Ge1 O4 Sn1 (Pbcn, No. 60) by PET-MAD, harmonic, on a structure that the potential relaxed and DFT didn't => minimum optical mode frequency at Γ from a machine-learning force field (MLFF, imaginary modes negative) 107 cm⁻¹, highest zone-centre mode wavenumber from an ML force field neglecting LO/TO splitting 769 cm⁻¹, lowest vibrational wavenumber among modes that double the unit cell (machine-learned force field, negative when imaginary) 55 cm⁻¹, frequency of the most unstable phonon mode with a machine-learned interatomic potential (negative, or 0 if all modes are stable) 0 cm⁻¹, phonon ω_max (MLIP) 784 cm⁻¹, mean phonon frequency ⟨ω⟩ (MLIP) 419 cm⁻¹
La3 Sb1 Si3 (Cmcm, No. 63) by PET-MAD, harmonic, on a structure that the potential relaxed and DFT didn't => minimum optical mode frequency at Γ from a machine-learning force field (MLFF, imaginary modes negative) 31 cm⁻¹, highest zone-centre mode wavenumber from an ML force field neglecting LO/TO splitting 392 cm⁻¹, lowest vibrational wavenumber among modes that double the unit cell (machine-learned force field, negative when imaginary) 17 cm⁻¹, frequency of the most unstable phonon mode with a machine-learned interatomic potential (negative, or 0 if all modes are stable) 0 cm⁻¹, phonon ω_max (MLIP) 392 cm⁻¹, mean phonon frequency ⟨ω⟩ (MLIP) 145 cm⁻¹
Cu1 Mo1 O3 (P2_1/m, No. 11) by PET-MAD, harmonic, on a structure that the potential relaxed and DFT didn't => minimum optical mode frequency at Γ from a machine-learning force field (MLFF, imaginary modes negative) -124 cm⁻¹, highest zone-centre mode wavenumber from an ML force field neglecting LO/TO splitting 990 cm⁻¹, lowest vibrational wavenumber among modes that double the unit cell (machine-learned force field, negative when imaginary) -124 cm⁻¹, frequency of the most unstable phonon mode with a machine-learned interatomic potential (negative, or 0 if all modes are stable) -124 cm⁻¹, phonon ω_max (MLIP) 1018 cm⁻¹
Bi1 P1 Ta7 (C2/m, No. 12) by PET-MAD, harmonic, on a structure that the potential relaxed and DFT didn't => minimum optical mode frequency at Γ from a machine-learning force field (MLFF, imaginary modes negative) 7 cm⁻¹, highest zone-centre mode wavenumber from an ML force field neglecting LO/TO splitting 388 cm⁻¹, lowest vibrational wavenumber among modes that double the unit cell (machine-learned force field, negative when imaginary) -23 cm⁻¹, frequency of the most unstable phonon mode with a machine-learned interatomic potential (negative, or 0 if all modes are stable) -23 cm⁻¹, phonon ω_max (MLIP) 391 cm⁻¹
Ba2GaO3 (Pc) by PET-MAD, harmonic, on a structure that the potential relaxed and DFT didn't => minimum optical mode frequency at Γ from a machine-learning force field (MLFF, imaginary modes negative) 35 cm⁻¹, highest zone-centre mode wavenumber from an ML force field neglecting LO/TO splitting 667 cm⁻¹, lowest vibrational wavenumber among modes that double the unit cell (machine-learned force field, negative when imaginary) 25 cm⁻¹, frequency of the most unstable phonon mode with a machine-learned interatomic potential (negative, or 0 if all modes are stable) 0 cm⁻¹, phonon ω_max (MLIP) 672 cm⁻¹, mean phonon frequency ⟨ω⟩ (MLIP) 232 cm⁻¹
S4 Sb3 (C2/m, No. 12) by PET-MAD, harmonic, on a structure that the potential relaxed and DFT didn't => minimum optical mode frequency at Γ from a machine-learning force field (MLFF, imaginary modes negative) 9 cm⁻¹, highest zone-centre mode wavenumber from an ML force field neglecting LO/TO splitting 350 cm⁻¹, lowest vibrational wavenumber among modes that double the unit cell (machine-learned force field, negative when imaginary) 5 cm⁻¹, frequency of the most unstable phonon mode with a machine-learned interatomic potential (negative, or 0 if all modes are stable) 0 cm⁻¹, phonon ω_max (MLIP) 350 cm⁻¹, mean phonon frequency ⟨ω⟩ (MLIP) 161 cm⁻¹
Ca2 O5 Sc2 (Cmcm, No. 63) by PET-MAD, harmonic, on a structure that the potential relaxed and DFT didn't => minimum optical mode frequency at Γ from a machine-learning force field (MLFF, imaginary modes negative) 69 cm⁻¹, highest zone-centre mode wavenumber from an ML force field neglecting LO/TO splitting 666 cm⁻¹, lowest vibrational wavenumber among modes that double the unit cell (machine-learned force field, negative when imaginary) 44 cm⁻¹, frequency of the most unstable phonon mode with a machine-learned interatomic potential (negative, or 0 if all modes are stable) 0 cm⁻¹, phonon ω_max (MLIP) 677 cm⁻¹, mean phonon frequency ⟨ω⟩ (MLIP) 333 cm⁻¹
Zn3Ti2N4 (Cm) by PET-MAD, harmonic, on a structure that the potential relaxed and DFT didn't => minimum optical mode frequency at Γ from a machine-learning force field (MLFF, imaginary modes negative) 14 cm⁻¹, highest zone-centre mode wavenumber from an ML force field neglecting LO/TO splitting 761 cm⁻¹, lowest vibrational wavenumber among modes that double the unit cell (machine-learned force field, negative when imaginary) -15 cm⁻¹, frequency of the most unstable phonon mode with a machine-learned interatomic potential (negative, or 0 if all modes are stable) -15 cm⁻¹, phonon ω_max (MLIP) 761 cm⁻¹
Zr2TiO6 (Pbcn) by PET-MAD, harmonic, on a structure that the potential relaxed and DFT didn't => minimum optical mode frequency at Γ from a machine-learning force field (MLFF, imaginary modes negative) 70 cm⁻¹, highest zone-centre mode wavenumber from an ML force field neglecting LO/TO splitting 871 cm⁻¹, lowest vibrational wavenumber among modes that double the unit cell (machine-learned force field, negative when imaginary) 35 cm⁻¹, frequency of the most unstable phonon mode with a machine-learned interatomic potential (negative, or 0 if all modes are stable) 0 cm⁻¹, phonon ω_max (MLIP) 871 cm⁻¹, mean phonon frequency ⟨ω⟩ (MLIP) 375 cm⁻¹
Nb1 Ru1 (Pm-3m, No. 221) by PET-MAD, harmonic, on a structure that the potential relaxed and DFT didn't => minimum optical mode frequency at Γ from a machine-learning force field (MLFF, imaginary modes negative) 177 cm⁻¹, highest zone-centre mode wavenumber from an ML force field neglecting LO/TO splitting 177 cm⁻¹, lowest vibrational wavenumber among modes that double the unit cell (machine-learned force field, negative when imaginary) 86 cm⁻¹, frequency of the most unstable phonon mode with a machine-learned interatomic potential (negative, or 0 if all modes are stable) 0 cm⁻¹, phonon ω_max (MLIP) 219 cm⁻¹, mean phonon frequency ⟨ω⟩ (MLIP) 138 cm⁻¹
O7 Ti2 W1 (P2_1, No. 4) by PET-MAD, harmonic, on a structure that the potential relaxed and DFT didn't => minimum optical mode frequency at Γ from a machine-learning force field (MLFF, imaginary modes negative) 28 cm⁻¹, highest zone-centre mode wavenumber from an ML force field neglecting LO/TO splitting 945 cm⁻¹, lowest vibrational wavenumber among modes that double the unit cell (machine-learned force field, negative when imaginary) 15 cm⁻¹, phonon ω_max (MLIP) 978 cm⁻¹
In1 O6 Rh1 V1 (Pmmn, No. 59) by PET-OMat, harmonic, on a structure that the potential relaxed and DFT didn't => minimum optical mode frequency at Γ from a machine-learning force field (MLFF, imaginary modes negative) 34 cm⁻¹, highest zone-centre mode wavenumber from an ML force field neglecting LO/TO splitting 951 cm⁻¹, lowest vibrational wavenumber among modes that double the unit cell (machine-learned force field, negative when imaginary) 17 cm⁻¹, frequency of the most unstable phonon mode with a machine-learned interatomic potential (negative, or 0 if all modes are stable) 0 cm⁻¹, phonon ω_max (MLIP) 951 cm⁻¹, mean phonon frequency ⟨ω⟩ (MLIP) 380 cm⁻¹
Ru2 Se4 Sn1 (P1, No. 1) by PET-OMat, harmonic, on a structure that the potential relaxed and DFT didn't => minimum optical mode frequency at Γ from a machine-learning force field (MLFF, imaginary modes negative) -15 cm⁻¹, highest zone-centre mode wavenumber from an ML force field neglecting LO/TO splitting 273 cm⁻¹, lowest vibrational wavenumber among modes that double the unit cell (machine-learned force field, negative when imaginary) -27 cm⁻¹, frequency of the most unstable phonon mode with a machine-learned interatomic potential (negative, or 0 if all modes are stable) -27 cm⁻¹, phonon ω_max (MLIP) 275 cm⁻¹
Ga5Ge2 (C2/m) by PET-MAD, harmonic, on a structure that the potential relaxed and DFT didn't => minimum optical mode frequency at Γ from a machine-learning force field (MLFF, imaginary modes negative) 40 cm⁻¹, highest zone-centre mode wavenumber from an ML force field neglecting LO/TO splitting 303 cm⁻¹, lowest vibrational wavenumber among modes that double the unit cell (machine-learned force field, negative when imaginary) 33 cm⁻¹, frequency of the most unstable phonon mode with a machine-learned interatomic potential (negative, or 0 if all modes are stable) 0 cm⁻¹, phonon ω_max (MLIP) 307 cm⁻¹, mean phonon frequency ⟨ω⟩ (MLIP) 157 cm⁻¹
Zn2MoO5 (Pnma) by PET-MAD, harmonic, on a structure that the potential relaxed and DFT didn't => minimum optical mode frequency at Γ from a machine-learning force field (MLFF, imaginary modes negative) -78 cm⁻¹, highest zone-centre mode wavenumber from an ML force field neglecting LO/TO splitting 914 cm⁻¹, lowest vibrational wavenumber among modes that double the unit cell (machine-learned force field, negative when imaginary) -76 cm⁻¹, frequency of the most unstable phonon mode with a machine-learned interatomic potential (negative, or 0 if all modes are stable) -78 cm⁻¹, phonon ω_max (MLIP) 936 cm⁻¹
Mg1 O5 Sb1 Sc1 (Cmc2_1, No. 36) by PET-MAD, harmonic, on a structure that the potential relaxed and DFT didn't => minimum optical mode frequency at Γ from a machine-learning force field (MLFF, imaginary modes negative) 97 cm⁻¹, highest zone-centre mode wavenumber from an ML force field neglecting LO/TO splitting 800 cm⁻¹, lowest vibrational wavenumber among modes that double the unit cell (machine-learned force field, negative when imaginary) 63 cm⁻¹, frequency of the most unstable phonon mode with a machine-learned interatomic potential (negative, or 0 if all modes are stable) 0 cm⁻¹, phonon ω_max (MLIP) 827 cm⁻¹, mean phonon frequency ⟨ω⟩ (MLIP) 389 cm⁻¹
O7 Si2 W1 (C2, No. 5) by PET-MAD, harmonic, on a structure that the potential relaxed and DFT didn't => minimum optical mode frequency at Γ from a machine-learning force field (MLFF, imaginary modes negative) 28 cm⁻¹, highest zone-centre mode wavenumber from an ML force field neglecting LO/TO splitting 1183 cm⁻¹, lowest vibrational wavenumber among modes that double the unit cell (machine-learned force field, negative when imaginary) 12 cm⁻¹, frequency of the most unstable phonon mode with a machine-learned interatomic potential (negative, or 0 if all modes are stable) 0 cm⁻¹, phonon ω_max (MLIP) 1184 cm⁻¹, mean phonon frequency ⟨ω⟩ (MLIP) 476 cm⁻¹
NbAsO3 (P-1) by PET-MAD, harmonic, on a structure that the potential relaxed and DFT didn't => minimum optical mode frequency at Γ from a machine-learning force field (MLFF, imaginary modes negative) 9 cm⁻¹, highest zone-centre mode wavenumber from an ML force field neglecting LO/TO splitting 880 cm⁻¹, lowest vibrational wavenumber among modes that double the unit cell (machine-learned force field, negative when imaginary) 6 cm⁻¹, frequency of the most unstable phonon mode with a machine-learned interatomic potential (negative, or 0 if all modes are stable) 0 cm⁻¹, phonon ω_max (MLIP) 905 cm⁻¹, mean phonon frequency ⟨ω⟩ (MLIP) 326 cm⁻¹
Mg2 Sc2 Te5 (Cm, No. 8) by PET-MAD, harmonic, on a structure that the potential relaxed and DFT didn't => minimum optical mode frequency at Γ from a machine-learning force field (MLFF, imaginary modes negative) 17 cm⁻¹, highest zone-centre mode wavenumber from an ML force field neglecting LO/TO splitting 287 cm⁻¹, lowest vibrational wavenumber among modes that double the unit cell (machine-learned force field, negative when imaginary) 9 cm⁻¹, frequency of the most unstable phonon mode with a machine-learned interatomic potential (negative, or 0 if all modes are stable) 0 cm⁻¹, phonon ω_max (MLIP) 287 cm⁻¹, mean phonon frequency ⟨ω⟩ (MLIP) 135 cm⁻¹
Cu6 Ni1 Sn1 (Pmmn, No. 59) by PET-MAD, harmonic, on a structure that the potential relaxed and DFT didn't => minimum optical mode frequency at Γ from a machine-learning force field (MLFF, imaginary modes negative) 13 cm⁻¹, highest zone-centre mode wavenumber from an ML force field neglecting LO/TO splitting 260 cm⁻¹, lowest vibrational wavenumber among modes that double the unit cell (machine-learned force field, negative when imaginary) 7 cm⁻¹, frequency of the most unstable phonon mode with a machine-learned interatomic potential (negative, or 0 if all modes are stable) 0 cm⁻¹, phonon ω_max (MLIP) 268 cm⁻¹, mean phonon frequency ⟨ω⟩ (MLIP) 164 cm⁻¹
Bi1 Ga2 O5 (Pnma, No. 62) by PET-MAD, harmonic, on a structure that the potential relaxed and DFT didn't => minimum optical mode frequency at Γ from a machine-learning force field (MLFF, imaginary modes negative) 63 cm⁻¹, highest zone-centre mode wavenumber from an ML force field neglecting LO/TO splitting 781 cm⁻¹, lowest vibrational wavenumber among modes that double the unit cell (machine-learned force field, negative when imaginary) 39 cm⁻¹, frequency of the most unstable phonon mode with a machine-learned interatomic potential (negative, or 0 if all modes are stable) 0 cm⁻¹, phonon ω_max (MLIP) 781 cm⁻¹, mean phonon frequency ⟨ω⟩ (MLIP) 345 cm⁻¹
Ba1 Pt1 Te3 Zn1 (Cmc2_1, No. 36) by PET-MAD, harmonic, on a structure that the potential relaxed and DFT didn't => minimum optical mode frequency at Γ from a machine-learning force field (MLFF, imaginary modes negative) 29 cm⁻¹, highest zone-centre mode wavenumber from an ML force field neglecting LO/TO splitting 187 cm⁻¹, lowest vibrational wavenumber among modes that double the unit cell (machine-learned force field, negative when imaginary) 21 cm⁻¹, frequency of the most unstable phonon mode with a machine-learned interatomic potential (negative, or 0 if all modes are stable) 0 cm⁻¹, phonon ω_max (MLIP) 193 cm⁻¹, mean phonon frequency ⟨ω⟩ (MLIP) 109 cm⁻¹
Zn4TiO5 (Cmc21) by PET-MAD, harmonic, on a structure that the potential relaxed and DFT didn't => minimum optical mode frequency at Γ from a machine-learning force field (MLFF, imaginary modes negative) -100 cm⁻¹, highest zone-centre mode wavenumber from an ML force field neglecting LO/TO splitting 726 cm⁻¹, lowest vibrational wavenumber among modes that double the unit cell (machine-learned force field, negative when imaginary) -100 cm⁻¹, frequency of the most unstable phonon mode with a machine-learned interatomic potential (negative, or 0 if all modes are stable) -100 cm⁻¹, phonon ω_max (MLIP) 751 cm⁻¹
Cu1 Ga1 P1 (Pmm2, No. 25) by PET-MAD, harmonic, on a structure that the potential relaxed and DFT didn't => minimum optical mode frequency at Γ from a machine-learning force field (MLFF, imaginary modes negative) 13 cm⁻¹, highest zone-centre mode wavenumber from an ML force field neglecting LO/TO splitting 395 cm⁻¹, lowest vibrational wavenumber among modes that double the unit cell (machine-learned force field, negative when imaginary) 6 cm⁻¹, frequency of the most unstable phonon mode with a machine-learned interatomic potential (negative, or 0 if all modes are stable) 0 cm⁻¹, phonon ω_max (MLIP) 395 cm⁻¹, mean phonon frequency ⟨ω⟩ (MLIP) 213 cm⁻¹